When monoclinic Sn2MgCl6 (C2/m) is calculated with rVV10, the lowest optical phonon frequency at Γ (imaginary shown as negative) is 42.52 cm^-1. We ran PET-OMAD-S (machine-learned potential) on CdAl2B6 (P6/mmm) and found that its lowest optical phonon frequency at Γ (imaginary shown as negative) is 178.5 cm^-1. We ran PET-OMat-S (machine-learned potential) on tetragonal V2NbTiN4 (P4/mmm) and found that its lowest optical phonon frequency at Γ (imaginary shown as negative) is -113.8 cm^-1. We ran rVV10 on CH6BF4N3 (R3m) (at 2 GPa) and found that its lowest optical phonon frequency at Γ (imaginary shown as negative) is 53.23 cm^-1. When MgAgGaSe3 (Cm) is calculated with DFT-PBEsol, the lowest optical phonon frequency at Γ (imaginary shown as negative) is 31.57 cm^-1. We ran DFT (r2SCAN) on orthorhombic Pd2LiCs3H4 (Amm2) and found that its lowest optical phonon frequency at Γ (imaginary shown as negative) is -231.1 cm^-1. We ran MACE-MPA-0 (machine-learned potential) on monoclinic Ag3NiIr2 (C2/m) and found that its lowest optical phonon frequency at Γ (imaginary shown as negative) is 61.54 cm^-1. When orthorhombic NiLi2Sr (Cmcm) is calculated with PET-OMat-S (machine-learned potential), the lowest optical phonon frequency at Γ (imaginary shown as negative) is 63.03 cm^-1. When monoclinic InSn2Te4 (P2/m) is calculated with MACE-MPA-0 (machine-learned potential), the lowest optical phonon frequency at Γ (imaginary shown as negative) is 27.88 cm^-1. We ran EAM (force field) on monoclinic Cu2Ag2Pd3 (C2/m) and found that its lowest optical phonon frequency at Γ (imaginary shown as negative) is 88.20 cm^-1. We ran MACE-MPA-0 (machine-learned potential) on cubic Au3SbO4 (P-43n) and found that its lowest optical phonon frequency at Γ (imaginary shown as negative) is -152.4 cm^-1. We ran PET-OMat-S (machine-learned potential) on SrPdIn (P-62m) and found that its lowest optical phonon frequency at Γ (imaginary shown as negative) is 66.28 cm^-1. When triclinic Al7N3Sb2As2 (P1) is calculated with SevenNet-l3i5 (machine-learned potential), the lowest optical phonon frequency at Γ (imaginary shown as negative) is 67.29 cm^-1. We ran hybrid DFT (HSE06) on Nb3InN (Cmcm) and found that its lowest optical phonon frequency at Γ (imaginary shown as negative) is 95.78 cm^-1. We ran PET-OMat-S (machine-learned potential) on tetragonal Co3SiTe4 (I-42m) and found that its lowest optical phonon frequency at Γ (imaginary shown as negative) is 54.30 cm^-1. We ran rev-vdW-DF2 on orthorhombic RbH2I (Pmmn) and found that its lowest optical phonon frequency at Γ (imaginary shown as negative) is -198.2 cm^-1. We ran MACE-MPA-0 (machine-learned potential) on W2Ir3Ru3 (P-3m1) and found that its lowest optical phonon frequency at Γ (imaginary shown as negative) is 94.18 cm^-1. When orthorhombic InBPSb (P222_1) is calculated with PET-MAD-S 1.6 (machine-learned potential) (remark: doubtful: it relaxed to a cell whose proportions differ from the given one's by over 8%), the lowest optical phonon frequency at Γ (imaginary shown as negative) is -37.11 cm^-1. We ran DFT-PBEsol on V6CoSi7 (P4/mmm) and found that its lowest optical phonon frequency at Γ (imaginary shown as negative) is 48.43 cm^-1. We ran GFN1-xTB (tight binding) on Pb5MgSe6 (C2/m) and found that its lowest optical phonon frequency at Γ (imaginary shown as negative) is 24.94 cm^-1. We ran DFT (r2SCAN) on Pd5P (C2/m) and found that its lowest optical phonon frequency at Γ (imaginary shown as negative) is 59.63 cm^-1. When tetragonal CrTi8 (I4/mmm) is calculated with DFT-PBEsol, the lowest optical phonon frequency at Γ (imaginary shown as negative) is -86.71 cm^-1. When monoclinic AgC5N6H3 (P2_1/c) is calculated with DFT-PBEsol, the lowest optical phonon frequency at Γ (imaginary shown as negative) is 22.38 cm^-1, the mean high-frequency relative permittivity is 4.008 and the n∞ (orientational average) is 2.002. We ran SevenNet-0 (machine-learned potential) on rhombohedral GaNiRu2Hf4 (R-3m) and found that its lowest optical phonon frequency at Γ (imaginary shown as negative) is 35.75 cm^-1.